{"compound": "Ca₂PbBr₆", "space_group": "P3̄1m, trigonal", "method": "GW (G₀W₀@r2SCAN)", "calculated smallest direct gap [eV]": 5.426}
{"compound": "Ba₂CdB₂O₆(100) surface", "space_group": "C2/m, monoclinic", "system": "t_film = 8.5 Å", "method": "HSE03", "calculated smallest direct gap [eV]": 3.831}
{"compound": "InGaP₂(010) surface", "space_group": "Cm, monoclinic", "system": "t_film = 8.0 Å", "method": "HSE06", "calculated smallest direct gap [eV]": 2.305, "lab value": "bulk Ga0.5In0.5P (alloy, F-43m): band gap 1.98 eV"}
{"compound": "Ba2MgAl2As4", "space_group": "C2/m", "system": "(010) surface, 4.0 Å film", "method": "SCAN+rVV10", "calculated smallest direct gap [eV]": 1.613}
{"compound": "BaGaSnH(112̄0) surface", "space_group": "P3m1, trigonal", "system": "t_film = 6.8 Å", "method": "HSE06", "remark": "doubtful: the cells may differ in a second way, such as a distortion that only some of them made, so their differences needn't come from the stated change", "calculated smallest direct gap [eV]": 0.777}
{"compound": "Sr3Bi2", "space_group": "P-3m1", "system": "(11-20) surface, 8.4 Å film", "method": "HSE06", "calculated smallest direct gap [eV]": 0.530}
{"compound": "K₂TeSe₃", "space_group": "P2₁/c, monoclinic", "method": "r2SCAN", "calculated smallest direct gap [eV]": 2.158}
{"compound": "CdZn₂S₃", "space_group": "Cc, monoclinic", "method": "HSE06", "calculated smallest direct gap [eV]": 2.838}
{"compound": "KLaS₂", "space_group": "R3̄m, rhombohedral", "method": "HSE06", "calculated smallest direct gap [eV]": 3.825}
{"compound": "ZnTiO₃", "space_group": "Cmc2₁, orthorhombic", "method": "HISS", "calculated smallest direct gap [eV]": 4.910, "lab value": "ZnTiO3 (R-3): band gap 3.1 eV"}
{"compound": "SnGeSSe₃", "space_group": "Cm, monoclinic", "system": "isolated sheet, 2L", "method": "LDA", "remark": "doubtful: the gap is so narrow that the bands may be crossed or inverted", "calculated smallest direct gap [eV]": 0.254}
{"compound": "Al₂BP₂As(100) surface", "space_group": "I4̄m2, tetragonal", "system": "t_film = 7.3 Å", "method": "HSEsol", "calculated smallest direct gap [eV]": 1.502}
{"compound": "Rb₂OsO₄(101) surface", "space_group": "I4̄2m, tetragonal", "system": "t_film = 10.2 Å", "method": "sX-LDA", "calculated smallest direct gap [eV]": 2.117}
{"compound": "Cd₂Zn₂S₃Te", "space_group": "R3m, rhombohedral", "method": "HSE06", "calculated smallest direct gap [eV]": 0.501}
{"compound": "LiCaBi(100) surface", "space_group": "Pnma, orthorhombic", "system": "t_film = 15.4 Å", "method": "r2SCAN+D3(BJ)-ATM", "calculated smallest direct gap [eV]": 0.767}
{"compound": "In4PAsSb2", "space_group": "P3m1", "system": "(11-20) surface, 11.0 Å film", "method": "MS0", "calculated smallest direct gap [eV]": 0.823}
{"compound": "BeHg₅Te₆(010) surface", "space_group": "Cm, monoclinic", "system": "t_film = 6.7 Å", "method": "LDA", "calculated smallest direct gap [eV]": 1.017}
{"compound": "Cu₂CdGeS₃Te", "space_group": "Cm, monoclinic", "method": "HISS+SOC", "calculated smallest direct gap [eV]": 1.671}
{"compound": "CaMg₅P₄(112̄0) surface", "space_group": "P3̄m1, trigonal", "system": "t_film = 8.4 Å", "method": "HSE12s", "calculated smallest direct gap [eV]": 1.913}
{"compound": "Mo₂S₃Se", "space_group": "Pmc2₁, orthorhombic", "system": "isolated sheet, 4L", "method": "HSE06+D3", "calculated smallest direct gap [eV]": 1.096}
{"compound": "PbAt₂", "space_group": "R3̄m, rhombohedral", "system": "isolated sheet, 3L", "method": "HLE17", "calculated smallest direct gap [eV]": 2.546}
{"compound": "Pb₃SeTe₂(100) surface", "space_group": "Pmmn, orthorhombic", "system": "t_film = 6.7 Å", "method": "HSE06", "remark": "doubtful: the gap is so narrow that the bands may be crossed or inverted", "calculated smallest direct gap [eV]": 0.172}
{"compound": "YInSe₃(100) surface", "space_group": "P2₁/m, monoclinic", "system": "t_film = 7.0 Å", "method": "HSE06", "calculated smallest direct gap [eV]": 2.790}
{"compound": "Pb4SnS4Se", "space_group": "Imm2", "system": "(010) surface, 8.9 Å film", "method": "HISS+SOC", "calculated smallest direct gap [eV]": 1.083}